{"compound": "isolated Li atom dissolved interstitially in a-C:H (H atomic fraction 36%)", "system": "mean over cells' lowest sites", "method": "DD-PBE0 on r2SCAN geometries", "remark": "not checked against measurements; the glass is a bond-switching model; charge or spin leaves the guest in some cells", "(+/0) defect level above the top of the valence band [eV]": 2.07}
{"compound": "pair of neutral Ge and Pd atoms in vacuum", "system": "lowest electronic state found, spin-unrestricted", "method": "scalar-relativistic r2SCAN", "net unpaired electron count at an internuclear distance of 1.3 Å": 2, "net unpaired electron count at an internuclear distance of 1.4 Å": 0.00, "net unpaired electron count at an internuclear distance of 1.5 Å": 0.00, "net unpaired electron count at an internuclear distance of 1.6 Å": 0.00, "net unpaired electron count at an internuclear distance of 1.8 Å": 0.00, "net unpaired electron count at an internuclear distance of 2 Å": 0.00}
{"compound": "aqueous Y-O scission with OH⁻ as the etching species (YCl2(H2O)-OY(OH)2(H2O) cluster for Y2O3)", "system": "3 further explicit waters, etchant at 1 mol/L, hydrolysis", "method": "ωB97M-V/SMD//B3LYP-D4", "remark": "this method missed its lab check; rough, as its top isn't a saddle; the metal has fewer neighbors than in many solids, so may react far more easily than its film; the metal may hold too few waters; ωB97M-V's barriers on metals are below measured ones; forms with a further bridge, which can be much lower, were left out", "gas-phase electronic term ΔE‡_gas of the Gibbs energy of activation at 25 °C [kJ/mol]": 44.3, "implicit solvation term in ΔG‡ (25 °C) [kJ/mol]": 7.1, "vibrational zero-point term in the activation Gibbs energy at T = 25 °C [kJ/mol]": 3.2, "thermal enthalpy correction to ΔG‡ (excluding ZPE) at 25 °C [kJ/mol]": -2.2, "contribution of the entropy of activation to ΔG‡ at 25 °C (−TΔS‡) [kJ/mol]": 4.2}
{"compound": "cubic SiC (3C, F-43m) doped with 4.5×10²⁰ cm⁻³ N (0.926% of the Si sites)", "system": "periodic array of neutral dopants, at the undoped r2SCAN lattice, site symmetry 3m, no spin-orbit coupling", "method": "r²SCAN", "remark": "not checked against measurements", "N-projected weight of the conduction-band edge [%]": 1.1, "conduction band edge spin splitting (minority minus majority) [eV]": -0.023}
{"compound": "an adlayer of SiH3 on Si-terminated C49-TiSi2(021) (axes a < c < b)", "system": "1.36 nm² cell", "method": "rev-vdW-DF2", "remark": "not checked against measurements; at best metastable in rev-vdW-DF2", "average formation energy per adsorbate at a coverage of 7.4 nm⁻², relative to gas-phase SiH4 and H2 [eV]": -0.46}
{"compound": "PtSi(011) (Si termination, axes b < a < c) with a CO adlayer", "system": "1.58 nm² cell", "method": "r2SCAN+rVV10//rev-vdW-DF2", "remark": "not checked against measurements; the surface itself rearranges; at best metastable in rev-vdW-DF2", "mean adsorption energy per adsorbate at 7.6 per nm² (negative values mean binding) [eV]": -0.68, "mean adsorption energy per adsorbate at 10.8 per nm² (negative values mean binding) [eV]": -0.43}
{"compound": "clean Ge(001)-2×1, with its top layer of Bi", "system": "reaction 2 Bi (top layer) → Bi2(g) + a dimer vacancy (desorption of a group V dimer) at the two atoms of one dimer (bare Bi and bare Bi), 2.56 nm² cell", "method": "r2SCAN+rVV10", "remark": "for the first to leave a perfect terrace", "zero-point vibrational contribution to the energy of reaction to the separated products [eV]": -0.05}
{"compound": "coincidence interface of Cu(111) with N-terminated WC-type TaN(0001)", "system": "matched at 4:3 surface cells, rotated by 30°, TaN strained by -0.6% and -0.6%", "method": "r²SCAN", "remark": "this method missed its lab check; an idealized interface; the parted face is only metastable", "work of adhesion, Wad [J/m^2]": 2.38}
{"compound": "pyridine adsorbed on Si(100)-(2×1), with one F on each dimer atom", "system": "coverage 0.85 per nm², intact", "method": "r2SCAN+rVV10", "remark": "not checked against measurements; at best metastable, as a reacted form is lower in r2SCAN+rVV10", "E_slab+ads − E_slab − E_ads,free [eV]": -0.66}
{"compound": "clean Mo(110) surface", "system": "Ta atom (in C8H24N4Ta; bonded to 4 N, and to 2 Mo of the surface) of reacted Ta(NMe2)5 (split into C8H24N4Ta (on Mo) and C2H6N (on Mo)), coverage 0.89 per nm²", "method": "r2SCAN on r2SCAN+rVV10 geometries", "remark": "other products may be lower", "Q_Bader of Ta (ground state) [e]": 1.86, "final-state Bader charge of Ta, including the core-hole charge [e]": 1.32, "Bader electron gain ΔN of the adsorbate in response to core ionization (overestimates the transferred charge)": 1.25}
{"compound": "amorphous In-Ga-Zn-O (In:Ga:Zn = 1:1:4)", "system": "In atom (bonded to 6 O; 4.00 Å from the defect) at an O vacancy (charge +2; the missing O was bonded to 1 In and 3 Zn; nearest metals Zn at 1.9 Å, Zn at 2.1 Å, In at 2.2 Å, Zn at 2.5 Å and Zn at 3.6 Å)", "method": "r²SCAN", "remark": "such values missed their lab check, which had only other elements; a learned potential made the glass", "C_Q(¹¹⁵In) [MHz]": -129, "ηQ": 0.76}
{"compound": "wurtzite gallium(III) nitride", "system": "Ge_N defect, charge +2, spin 3/2, about C3v symmetry, nucleus: Ga with 3 N at 1.90 Å and 1 Ge at 2.39 Å, 2.39 Å from the atom with the most spin, mean of 3 alike", "method": "HSE", "remark": "the isotropic part lacks core polarization", "⁶⁹Ga isotropic hyperfine coupling [MHz]": -26.6, "anisotropic part (A∥ − a_iso)/2 of the ⁶⁹Ga hyperfine interaction [MHz]": 17.8}
{"compound": "Sn substituting for S in free-standing monolayer 1T-HfS2", "method": "r2SCAN+rVV10", "remark": "depends on the cell's size; a carrier spreads over the cell; a lower bound, as the guest's own compounds aren't counted; not checked against measurements", "neutral-state formation energy at Hf-rich chemical potentials, with alpha-phase tin as the Sn source [eV]": 1.84, "neutral-state formation energy at S-rich chemical potentials, with alpha-phase tin as the Sn source [eV]": 4.45}
{"compound": "dried a-SiO2 slab with a free OH coverage of 1.4 nm⁻² and strained Si exposed at the surface", "system": "Al atom (in AlCl2; bonded to 2 Cl, and to 2 O of the surface) of reacted AlCl3 (split into AlCl2 (on O) and Cl (on Si)), coverage 0.69 per nm²", "method": "r2SCAN ΔSCF on r2SCAN+rVV10 geometries", "remark": "not checked against measurements; one small patch, and a learned potential made the glass; the surface is metastable, as it has a lower form; other products may be lower", "Al 2p3/2 chemical shift referenced to the aluminum atom bonded to 3 Cl in the free AlCl3 molecule [eV]": -1.81, "initial-state contribution to the Al 2p3/2 core-level shift relative to Al bonded to 3 Cl in gas-phase AlCl3 [eV]": -1.05, "Al 2p3/2 final-state shift (screening part only) vs. Al bonded to 3 Cl in AlCl3(g) [eV]": -0.76}
{"compound": "the gas-phase dissociation IrOI⁻ → IrO⁻ + I", "method": "ωB97M-V//ωB97X-D3(BJ)", "remark": "not checked against measurements; a ground state's spin is unsure", "ΔE of dissociation at 0 K [eV]": 3.52}
{"compound": "wolfram", "space_group": "Pm-3n", "system": "Cu in solid solution", "method": "r²SCAN", "remark": "this method missed its lab check", "equilibrium interstitial diffusion activation energy Q, measured from its lowest-energy site [eV]": 5.32}